Calculated properties

Within rev-vdW-DF2//r2SCAN+rVV10, the reaction MoO2(acac)2 → MoO2(acac)* + acac* (MoO2(acac)2 = bis(acetylacetonato)dioxomolybdenum) on bare TiN(100) (1.78 nm² cell) (remark: r2SCAN+rVV10 missed its lab check on barriers; a higher saddle may lie on the way; crowded by its periodic images; the adsorbed molecule has a nearly broken bond; the saddle may be that of another motion) is found to have an activation barrier from the adsorbed state of 0.92 eV. The reaction O-H* + GaCl3 → O-GaCl2* + HCl on amorphous HfO₂ with 6.7×10¹⁴ OH/cm² (A = 1.19 nm² per cell) was studied in optB88-vdW//r2SCAN+rVV10 (remark: r2SCAN+rVV10 missed its lab check on barriers; a lower path may exist; includes a surface proton's move; one patch of a glass that a learned potential made; the products lie above the transition state; the saddle covers only an earlier part of the step), where its activation barrier from the adsorbed state equals 1.10 eV. The reaction O-[C3H9Si]* + MoCl5 → O-MoCl4* + [C3H9Si]Cl at a full inhibitor layer of (dimethylamino)trimethylsilane (bound by SiMe3(NMe2) + H* → SiC3H9* + C2H7N; 3.4 per nm²), less one molecule per cell, on Si(100)-(2×1), with one OH and one H on each dimer, and every OH on the same side of the row (1.18 nm² cell) was studied in optB88-vdW//r2SCAN+rVV10 (remark: not checked against measurements; an electron may have moved between the precursor and the surface; an unconfirmed saddle; its electronic state is in doubt), where its activation barrier from the adsorbed state equals 2.12 eV. Within HSE06-D3(BJ)//r2SCAN+rVV10, the reaction Si-H* + RuCp2 → Si-Ru(C5H5)* + CpH (RuCp2 = bis(cyclopentadienyl)ruthenium) on SiO₂(101) (α-cristobalite, 4.9 Si-H/nm²) (A = 1.63 nm² per cell) (remark: r2SCAN+rVV10 missed its lab check on barriers) is found to have an activation barrier from the adsorbed state of 2.50 eV and an energy of the transition state with respect to the separated reactants of 1.92 eV.